Calculated properties

We ran PET-MAD (a learned potential) on the Ru (11-21) GB + O interstitial (site #1) and found that its segregation energy per point defect is -0.647 eV and its excess volume ΔV/A is 0.394 angstrom.
We ran PET-MAD (a learned potential, grain ang: 16, relaxed ang: 11) on a Σ3(112) grain boundary in Mo with O at interstitial site 1 and S at both the roomy and tight substitutional sites (6-fold supercell) and found that its segregation energy per point defect is -1.03 eV, its grain boundary energy is -0.0873 J m-2 and its excess volume ΔV/A is 0.551 angstrom.
When a Σ9(114) boundary in molybdenum with sulfur segregated to interstitial site 2 is calculated with PET-MAD (a learned potential), the segregation energy per point defect is -2.39 eV, the grain boundary energy is 0.0317 J m-2 and the excess volume ΔV/A is 0.739 angstrom.
We ran r2SCAN on a Σ5(210) grain boundary in Cu with a vacancy at the tight site and found that its segregation energy per point defect is -1.18 eV, its grain boundary energy is 1.00 J m-2, its excess volume ΔV/A is 0.349 angstrom and its specific resistance is 0.1424 fΩ m².
We ran r2SCAN on a Σ5(310) copper grain boundary with sulfur segregated to interstitial site 1 in a 2-fold supercell and found that its segregation energy per point defect is -0.739 eV, its grain boundary energy is 0.676 J m-2, its excess volume ΔV/A is 0.595 angstrom and its specific resistance is 0.4554 fΩ m².
When a (10-13) grain boundary in Ru with S in hole 1 and S in hole 3 is calculated with PET-MAD (a learned potential), the segregation energy per point defect is -0.868 eV, the grain boundary energy is -0.625 J m-2 and the excess volume ΔV/A is 1.21 angstrom.
When a Σ11(113) grain boundary in Cu with C in hole 2 and C in hole 3 is calculated with PET-MAD (a learned potential), the segregation energy per point defect is 0.216 eV, the grain boundary energy is 0.996 J m-2 and the excess volume ΔV/A is 1.17 angstrom.
When a (10-14) grain boundary in Ru with B in hole 1 is calculated with PET-MAD (a learned potential), the segregation energy per point defect is -2.05 eV, the grain boundary energy is 0.363 J m-2 and the excess volume ΔV/A is 0.389 angstrom.
We ran r2SCAN on the W Σ17(530) GB (configuration 2) with B and C interstitials in positions 1 and 2 respectively and found that its segregation energy per point defect is -3.72 eV, its grain boundary energy is -1.21 J m-2, its excess volume ΔV/A is 0.488 angstrom and its specific resistance is 1.292 fΩ m².
We ran r2SCAN on the Rh Σ3(111) grain boundary with P substituted at both the loose and tight sites (2× supercell) and found that its segregation energy per point defect is -0.666 eV, its grain boundary energy is -1.60 J m-2, its excess volume ΔV/A is 1.74 angstrom and its specific resistance is 1.255 fΩ m².
We ran PET-MAD (a learned potential) on a Σ3(112) grain boundary in Mo with O in hole 1 and O in hole 2 and O for its tight atom, in a 2-fold cell and found that its segregation energy per point defect is -1.87 eV, its grain boundary energy is -3.11 J m-2 and its excess volume ΔV/A is 0.870 angstrom.
We ran PET-MAD (a learned potential) on the Ru (11-21) GB + C interstitial (site #1) and found that its segregation energy per point defect is -0.276 eV, its grain boundary energy is 0.47 J m-2 and its excess volume ΔV/A is 0.305 angstrom.
When a Σ5(310) molybdenum grain boundary with carbon segregated to interstitial site 1 in a 2-fold supercell is calculated with PET-MAD (a learned potential), the segregation energy per point defect is -2.30 eV, the grain boundary energy is 0.471 J m-2 and the excess volume ΔV/A is 0.315 angstrom.
When a Σ7(123) grain boundary in Rh with H at interstitial site 1, S at interstitial site 3, substitutional H at the loose site and substitutional P at the tight site is calculated with PET-MAD (a learned potential), the segregation energy per point defect is -0.925 eV and the excess volume ΔV/A is 1.38 angstrom.
When a Σ5(210) copper grain boundary with oxygen segregated to interstitial site 1 in a 2-fold supercell is calculated with LDA (Quantum ESPRESSO, on a learned potential's structure), the segregation energy per point defect is -1.31 eV and the grain boundary energy is 0.369 J m-2.
We ran PET-MAD (a learned potential) on a Σ3(111) grain boundary in W with Si for its roomy atom and found that its segregation energy per point defect is -1.63 eV and its excess volume ΔV/A is 0.914 angstrom.